Computed values

PdCr<sub>3</sub>P<sub>4</sub> (Pm) by DFT (r2SCAN) → site moments (Pd) 0.04 μB
Cr<sub>2</sub>Sr<sub>3</sub>O<sub>8</sub> (C2) by r2SCAN+U → site moments (Cr) 0.77 μB
V<sub>2</sub>AlSr<sub>3</sub>O<sub>9</sub> (P-3m1) by r2SCAN+U → site moments (V) 0.48 μB
VCr<sub>3</sub>Na<sub>4</sub>Se<sub>8</sub> (R-3m) by DFT (r2SCAN) → site moments (Cr) 2.98 μB, site moments (V) 1.88 μB
Cs<sub>4</sub>O<sub>2</sub>F<sub>3</sub> (C2/c) by r2SCAN+rVV10 → site moments (O) 0.31 μB
FeCo<sub>2</sub>F<sub>6</sub> (C2/m) by r2SCAN+U → site moments (Co) 2.63 μB, site moments (Fe) -3.48 μB
Al<sub>2</sub>IrSc<sub>8</sub> (Immm) by DFT (r2SCAN) → site moments (Ir) -0.05 μB, site moments (Al) -0.05 μB
Cs<sub>2</sub>LiCmI<sub>6</sub> (Fm-3m) by r2SCAN+rVV10 → site moments (Cm) 6.80 μB
RuFeTa<sub>2</sub> (Fm-3m) by DFT (r2SCAN) → site moments (Ta) -0.11 μB, site moments (Fe) 2.00 μB, site moments (Ru) 0.16 μB
Ga<sub>2</sub>IrNi<sub>3</sub> (P2/m) by DFT (r2SCAN) → site moments (Ir) 0.18 μB
Hf2VPd9 (P4/mmm) by DFT (r2SCAN) → site moments (V) 1.86 μB
CuPt<sub>6</sub>Rh (P4/mmm) by DFT (r2SCAN) → site moments (Rh) 1.05 μB
PdCo<sub>2</sub>RbBr<sub>8</sub> (P-1) by r2SCAN+U+rVV10 → site moments (Co) 2.54 μB, site moments (Pd) -0.47 μB
PaFeCo<sub>2</sub>O<sub>6</sub> (R3) by r2SCAN+U → site moments (Fe) 4.00 μB, site moments (Pa) 0.06 μB
La<sub>5</sub>Ge<sub>2</sub>Bi (I4/mcm) by DFT (r2SCAN) → site moments (Ge) -0.06 μB, site moments (Bi) -0.04 μB
Pt<sub>2</sub>RuCr (P4/mmm) by DFT (r2SCAN) → site moments (Cr) 2.80 μB, site moments (Ru) -0.91 μB, site moments (Pt) -0.14 μB